Computed values

Formula, Space group, Case, Functional, Remark, Energy of formation [eV]
La2ZnGe, "Fm-3m, #225", "neutral lanthanum vacancy defect, supercell size: 32 atoms, reference: pure elements", r2SCAN+D3(BJ), -, 1.9
Pd5CuIn2, "Pbam, #55", "neutral palladium vacancy defect (site 3 of 3), supercell size: 32 atoms, reference: pure elements", PET-OMat-S (machine-learned potential), -, 1.3
Nb7Pt, "R-3m, #166", "neutral niobium vacancy defect (site 2 of 3), 32-atom simulation cell, Pt-rich chemical potentials", DFT (PBEsol), -, 2.5
Ca3MgIn12, "P4/mmm, #123", "neutral calcium self-interstitial, supercell size: 32 atoms, reference: pure elements", HSE06 hybrid DFT, doubtful: it includes the strain energy of another functional's geometry, 0.6
La2Cu4Zn3Ga, "P-4m2, #115", "neutral zinc vacancy defect (4-fold site), supercell size: 30 atoms, reference: pure elements", r2SCAN meta-GGA, -, 1.0
Ba3Hf2ZrO9, "P-3m1, #164", "neutral oxygen vacancy defect (next to 1 Hf and 1 Zr), supercell size: 45 atoms, reference: pure elements", SevenNet-0 (machine-learned potential), -, 6.5
CdSb2O6, "P-31m, #162", "neutral hydrogen interstitial, supercell size: 27 atoms, reference: pure elements", r2SCAN meta-GGA, doubtful: it includes the strain energy of another functional's geometry, 0.6
Sc3TiN4, "Cmmm, #65", "neutral scandium vacancy defect (site 1 of 2), supercell size: 32 atoms, reference: pure elements", MACE-MPA-0 (machine-learned potential), -, 4.8
Au12AgZn3, "P4/mmm, #123", "neutral gold vacancy defect (site 2 of 5), supercell size: 32 atoms, reference: pure elements", DFT (PBEsol), -, 0.6
CaAgAsO4, "Cmcm, #63", "neutral oxygen vacancy defect (site 2 of 2), supercell size: 28 atoms, reference: pure elements", SevenNet-0+D3(BJ) (machine-learned potential), -, 2.9
Cs2SrMnBr6, "P-3m1, #164", "neutral manganese self-interstitial, supercell size: 30 atoms, reference: pure elements", PET-OMat-S (machine-learned potential), -, 2.3
Al2Ti2GeO9, "C2/m, #12", "neutral lithium interstitial, supercell size: 56 atoms, reference: pure elements", DFT (PBEsol), doubtful: the cell isn't fully relaxed, -1.4
CdAl2SnO6, R3, "neutral Al vacancy (site 1 of 2), 40-atom cell, from the pure elements", HSE06 hybrid DFT, doubtful: it includes the strain energy of another functional's geometry, 12.5
Cd2Hg4STe5, "P3m1, #156", "neutral tellurium vacancy defect (site 3 of 5), supercell size: 36 atoms, reference: pure elements", r2SCAN meta-GGA, -, 2.7
In5Ga3Se4S4, P1, "neutral S-on-Se antisite (site 3 of 4), 32-atom cell, from the pure elements", HSE06+D3(BJ), doubtful: it includes the strain energy of another functional's geometry, -0.2
CdHg3Zn3Te7, "R3m, #160", "neutral zinc on the mercury site (site 2 of 3), supercell size: 42 atoms, reference: pure elements", SevenNet-0+D3(BJ) (machine-learned potential), -, -0.6
Hf2TaPt9, "P4/mmm, #123", "neutral hafnium vacancy defect, supercell size: 24 atoms, reference: pure elements", SevenNet-0 (machine-learned potential), -, 4.3
Ga2Te2BrI, "Cm, #8", "neutral bromine vacancy defect, supercell size: 36 atoms, reference: pure elements", r2SCAN+D3(BJ), -, 2.7
Mg3ZrCu4, "R-3m, #166", "neutral magnesium vacancy defect (8-fold site), supercell size: 32 atoms, reference: pure elements", SevenNet-0 (machine-learned potential), -, 1.7
La2Zn3MnGe4, "P-4m2, #115", "neutral hydrogen interstitial, supercell size: 30 atoms, reference: pure elements", r2SCAN meta-GGA, -, 0.5
SrAgCrSe3, P21/m, "neutral Se-on-Ag antisite, 24-atom cell, from the pure elements", r2SCAN+rVV10, -, 1.6
IrNi3Si4, "R3, #146", "neutral iridium vacancy defect, supercell size: 32 atoms, reference: pure elements", DFT (PBEsol), -, 2.0
Si4C3Ge, "Pm, #6", "neutral silicon on the germanium site, supercell size: 32 atoms, reference: pure elements", r2SCAN meta-GGA, -, -0.3
Y3Au7Ga4, "P-1, #2", "neutral yttrium vacancy defect (site 1 of 2), supercell size: 28 atoms, reference: pure elements", DFT (PBEsol), -, 3.0
V3Au2, "I4/mmm, #139", "neutral gold vacancy defect, 25-atom simulation cell, Au-rich chemical potentials", r2SCAN meta-GGA, -, 1.5
Ag3SnSe3, "R-3, #148", "neutral tin on the silver site, supercell size: 28 atoms, reference: pure elements", r2SCAN+rVV10, doubtful: it includes the strain energy of another functional's geometry, -0.4
Sc3RuRh2Ga3, "P-62m, #189", "neutral gallium on the rhodium site, supercell size: 27 atoms, reference: pure elements", HSE06 hybrid DFT, doubtful: it includes the strain energy of another functional's geometry, 0.8
K2AlH5, "P4/mmm, #123", "neutral hydrogen vacancy defect (2-fold site), supercell size: 32 atoms, reference: pure elements", r2SCAN meta-GGA, -, 1.4
Cu4CrSe4, "I-42m, #121", "neutral chromium vacancy defect, supercell size: 36 atoms, reference: pure elements", DFT (PBEsol), -, 0.5
In4Al3As6Sb, "Cm, #8", "neutral arsenic vacancy defect (site 2 of 6), supercell size: 42 atoms, reference: pure elements", DFT (PBEsol), -, 2.4
AgCu2, C2/m, "neutral Cu-on-Ag antisite (12-fold site), 36-atom cell, Ag-rich", PET-MAD-S 1.6 (machine-learned potential), -, 0.3
TaW5Mo2, "I4/mmm, #139", "neutral molybdenum on the tungsten site (next to 8 W), supercell size: 32 atoms, reference: pure elements", r2SCAN+SOC, -, 0.0